Calculations on the reaction WF6 → WF5* + F* at a full inhibitor layer of bis(dimethylamino)dimethylsilane (bound by SiMe2(NMe2)2 + H* → SiC4H12N* + C2H7N; 2.1 per nm²) on amorphous SiO₂ surface with an OH density of 4.1 nm⁻² (lateral cell area 1.45 nm², under 10 Pa of gas) with transition-state theory on optB88-vdW//r2SCAN+rVV10 (remark: not checked against measurements; a product has no bond to the surface, and might desorb; a surface atom is drawn up, over an unknown barrier; an unconfirmed saddle; one patch of a glass that a learned potential made; the product can fall back, so it assumes a further step that takes 1 s; the slab has a lower form; with estimated vibrations) yield a log10 of the net rate per site in s⁻¹, ignoring competing reactions (250 °C) of -11.7, a log10 of the net rate per site in s⁻¹, ignoring competing reactions (400 °C) of -9.4 and a log10 of the net rate per site in s⁻¹, ignoring competing reactions (550 °C) of -9.3.
Calculations on the reaction Hf(NMe2)4 → C8H23HfN4* + H* (by C-H scission; Hf(NMe2)4 = tetrakis(dimethylamido)hafnium) on bare Ru(0001) (1.01 nm² cell, gas at 10 Pa) with transition-state theory on optB88-vdW//r2SCAN+rVV10 (remark: r2SCAN+rVV10 missed its lab check on sticking probabilities; crowded by its periodic images) yield a log10 of the net rate per site in s⁻¹, ignoring competing reactions (150 °C) of 4.1, a log10 of the net rate per site in s⁻¹, ignoring competing reactions (250 °C) of 4.1, a log10 of the net rate per site in s⁻¹, ignoring competing reactions (350 °C) of 4.0 and a log10 of the net rate per site in s⁻¹, ignoring competing reactions (450 °C) of 4.0.
Calculations on the reaction SiHCl3 → SiHCl2* + Cl* on amorphous Al₂O₃ surface with an OH density of 7.2 nm⁻² (lateral cell area 1.11 nm², under 10 Pa of gas) with transition-state theory on rev-vdW-DF2//r2SCAN+rVV10 (remark: this method missed its lab check on sticking probabilities; a product has no bond to the surface, and might desorb; includes a surface proton's move; one patch of a glass that a learned potential made; other bonds change too; the product can fall back, so it assumes a further step that takes 1 s; the slab has a lower form; with estimated vibrations) yield a log10 of the net rate per site in s⁻¹, ignoring competing reactions (150 °C) of -4.1, a log10 of the net rate per site in s⁻¹, ignoring competing reactions (250 °C) of -5.9, a log10 of the net rate per site in s⁻¹, ignoring competing reactions (350 °C) of -7.2 and a log10 of the net rate per site in s⁻¹, ignoring competing reactions (450 °C) of -8.1.
Calculations on the reaction HfCp(OMe)3 → C8H13HfO3* + H* (by C-H scission; HfCp(OMe)3 = (cyclopentadienyl)trimethoxohafnium) at a full inhibitor layer of acetic acid (bound by AcOH → C2H3O2* + ½ H2; 7.4 per nm²) on bare W(110) (1.48 nm² cell, gas at 10 Pa) with transition-state theory on r2SCAN+rVV10 (remark: not checked against measurements; assumes that the H is carried off; the inhibitors move aside, over an unknown barrier; with estimated vibrations) yield a log10 of the net rate per site in s⁻¹, ignoring competing reactions (150 °C) of -32.6, a log10 of the net rate per site in s⁻¹, ignoring competing reactions (250 °C) of -27.8 and a log10 of the net rate per site in s⁻¹, ignoring competing reactions (350 °C) of -24.5.
Calculations on the reaction BuSH → SBu* + H* (by S-H scission; BuSH = butanethiol) on wurtzite CoO(0001) with 5.7 bridging OH per nm² (a model of cobalt's native oxide) (1.40 nm² cell, gas at 10 Pa) with transition-state theory on HSE06-D3(BJ)//r2SCAN+rVV10 (remark: r2SCAN+rVV10 missed its lab check on sticking probabilities; a lower path may exist; an unconfirmed saddle; includes a rearrangement of the surface; the product can fall back, so it assumes a further step that takes 1 s; with estimated vibrations) yield a log10 of the net rate per site in s⁻¹, ignoring competing reactions (150 °C) of 4.4, a log10 of the net rate per site in s⁻¹, ignoring competing reactions (250 °C) of 2.2, a log10 of the net rate per site in s⁻¹, ignoring competing reactions (350 °C) of -0.4 and a log10 of the net rate per site in s⁻¹, ignoring competing reactions (450 °C) of -2.2.
Calculations on the reaction Hacac → acac* + H* (by O-H scission; Hacac = acetylacetone (enol)) on OH-covered Cu₂O(100) (5.6 bridging OH per nm²), a model for native Cu oxide (lateral cell area 1.43 nm², under 10 Pa of gas) with transition-state theory on rev-vdW-DF2//r2SCAN+rVV10 (remark: this method missed its lab check on sticking probabilities; the product can fall back, so it assumes a further step that takes 1 s; with estimated vibrations) yield a log10 of the net rate per site in s⁻¹, ignoring competing reactions (150 °C) of -5.6, a log10 of the net rate per site in s⁻¹, ignoring competing reactions (250 °C) of -7.1, a log10 of the net rate per site in s⁻¹, ignoring competing reactions (350 °C) of -8.1 and a log10 of the net rate per site in s⁻¹, ignoring competing reactions (450 °C) of -8.9.
Calculations on the reaction RuO4 → RuO3* + O* at a full inhibitor layer of trimethoxy(propyl)silane (bound by Si(nPr)(OMe)3 → SiC5H13O2* + CH3O*; 1.7 per nm²), less one molecule per cell, on TiN (100), bare (lateral cell area 1.78 nm², under 10 Pa of gas) with transition-state theory on r2SCAN+rVV10 (remark: not checked against measurements; from a constrained structure, not a true saddle; its electronic state is in doubt; other bonds change too; with estimated vibrations) yield a log10 of the net rate per site in s⁻¹, ignoring competing reactions (150 °C) of 4.3, a log10 of the net rate per site in s⁻¹, ignoring competing reactions (250 °C) of 4.3 and a log10 of the net rate per site in s⁻¹, ignoring competing reactions (350 °C) of 4.2.
Calculations on the reaction N-H* + HfI4 → N-HfI3* + HI at a full inhibitor layer of butanal (bound by butanal → C4H8O*; 0.9 per nm²) on amorphous Si₃N₄ film surface with NH₂ and NH site densities of 4.3 and 4.3 nm⁻², respectively (lateral cell area 1.16 nm², under 10 Pa of gas) with transition-state theory on r2SCAN+rVV10 (remark: not checked against measurements; its edge-sharing tetrahedra may be unusually reactive; one patch of a glass that a learned potential made; other bonds change too; the slab has a lower form; with estimated vibrations) yield a log10 of the net rate per site in s⁻¹, ignoring competing reactions (150 °C) of 4.0, a log10 of the net rate per site in s⁻¹, ignoring competing reactions (250 °C) of 3.9 and a log10 of the net rate per site in s⁻¹, ignoring competing reactions (350 °C) of 3.9.
Calculations on the reaction Mo(CO)5* + H2 → Mo(CO)4(H2)* + CO on amorphous TiO2 with 4.1 OH per nm², carrying the product of Mo(CO)6 → Mo(CO)5* + CO (1.46 nm² cell, gas at 10 Pa) with transition-state theory on r2SCAN+rVV10 (remark: not checked against measurements; one patch of a glass that a learned potential made; the ligand could probably leave far faster unaided) yield a log10 of the net rate per site in s⁻¹, ignoring competing reactions (150 °C) of -7.2, a log10 of the net rate per site in s⁻¹, ignoring competing reactions (250 °C) of -4.6, a log10 of the net rate per site in s⁻¹, ignoring competing reactions (350 °C) of -2.8 and a log10 of the net rate per site in s⁻¹, ignoring competing reactions (450 °C) of -1.5.
With transition-state theory on optB88-vdW//r2SCAN+rVV10, we obtain for the reaction O-H* + MoOF4 → O-MoF4(OH)* on amorphous MoO₃ with 4.1 OH/nm² (model of the native oxide on Mo) (lateral cell area 1.46 nm², under 10 Pa of gas) (remark: r2SCAN+rVV10 missed its lab check on sticking probabilities; an upper limit; from a constrained structure, not a true saddle; one patch of a glass that a learned potential made; the product can fall back, so it assumes a further step that takes 1 s; with estimated vibrations) a log10 of the net rate per site in s⁻¹, ignoring competing reactions (150 °C) of -11.3, a log10 of the net rate per site in s⁻¹, ignoring competing reactions (250 °C) of -11.7, a log10 of the net rate per site in s⁻¹, ignoring competing reactions (350 °C) of -11.9 and a log10 of the net rate per site in s⁻¹, ignoring competing reactions (450 °C) of -12.0.
With transition-state theory on optB88-vdW//r2SCAN+rVV10, we obtain for the reaction [C4H9S]* + GaCl3 → Cl* + [C4H9S]GaCl2* at a full inhibitor layer of butanethiol (bound by BuSH → C4H9S* + ½ H2; 5.9 per nm²) on bare Mo(110) (1.54 nm² cell, gas at 10 Pa) (remark: not checked against measurements; from a constrained structure, not a true saddle; the top may be a constrained point on the way into the layer; with estimated vibrations) a log10 of the net rate per site in s⁻¹, ignoring competing reactions (150 °C) of -17.1, a log10 of the net rate per site in s⁻¹, ignoring competing reactions (250 °C) of -13.9 and a log10 of the net rate per site in s⁻¹, ignoring competing reactions (350 °C) of -11.6.
Calculations on the reaction MoCl5 → MoCl4* + Cl* at a full inhibitor layer of butylphosphonic acid (bound by BuPO3H2 + OH* → PC4H10O3* + H2O; 4.7 per nm²) on amorphous Ta₂O₅ surface with an OH density of 4.7 nm⁻² (lateral cell area 1.27 nm², under 10 Pa of gas) with transition-state theory on HSE06-D3(BJ)//r2SCAN+rVV10 (remark: not checked against measurements; from a constrained structure, not a true saddle; one patch of a glass that a learned potential made; the final products' energy is unknown; the slab has a lower form; with estimated vibrations) yield a log10 of the net rate per site in s⁻¹, ignoring competing reactions (250 °C) of -45.1, a log10 of the net rate per site in s⁻¹, ignoring competing reactions (400 °C) of -35.1 and a log10 of the net rate per site in s⁻¹, ignoring competing reactions (550 °C) of -28.6.
With transition-state theory on rev-vdW-DF2//r2SCAN+rVV10, we obtain for the reaction Hf(NMe2)4 → Hf(NMe2)3* + NMe2* (Hf(NMe2)4 = tetrakis(dimethylamido)hafnium) at a full inhibitor layer of butanethiol (bound by BuSH → C4H9S* + ½ H2; 6.1 per nm²) on clean cobalt (0001) surface (lateral cell area 1.47 nm², under 10 Pa of gas) (remark: not checked against measurements; a structure isn't fully relaxed; a surface atom is drawn up, over an unknown barrier; an inhibitor lifts off the surface, over an unknown barrier; from a constrained structure, not a true saddle; includes a rearrangement of the surface; the final products' energy is unknown; the inhibitors move aside, over an unknown barrier; with estimated vibrations) a log10 of the net rate per site in s⁻¹, ignoring competing reactions (150 °C) of -56.6, a log10 of the net rate per site in s⁻¹, ignoring competing reactions (250 °C) of -46.9 and a log10 of the net rate per site in s⁻¹, ignoring competing reactions (350 °C) of -40.2.
Calculations on the reaction HfCp(NMe2)3 → C11H22HfN3* + H* (by C-H scission; HfCp(NMe2)3 = (cyclopentadienyl)tris(dimethylamido)hafnium) at a full inhibitor layer of pyrrole (bound by pyrrole → C4H4N* + ½ H2; 4.0 per nm²), less one molecule per cell, on bare Cu(111) (1.48 nm² cell, gas at 10 Pa) with transition-state theory on optB88-vdW//r2SCAN+rVV10 (remark: not checked against measurements; a product has no bond to the surface, and might desorb; assumes that the H is carried off; with estimated vibrations) yield a log10 of the net rate per site in s⁻¹, ignoring competing reactions (150 °C) of 4.1, a log10 of the net rate per site in s⁻¹, ignoring competing reactions (250 °C) of 3.8 and a log10 of the net rate per site in s⁻¹, ignoring competing reactions (350 °C) of 3.0.